Ti4V2O11 [P-1, No. 2] by r²SCAN+U => shear modulus μ 93 GPa, E 243 GPa
Ru2ZrGe [Fm-3m, No. 225] by r²SCAN+rVV10 => D_calc 10.07 g/cm^3, decomposition energy (negative if stable) -22 meV per atom, crystal binding energy relative to isolated atoms 6.53 eV/atom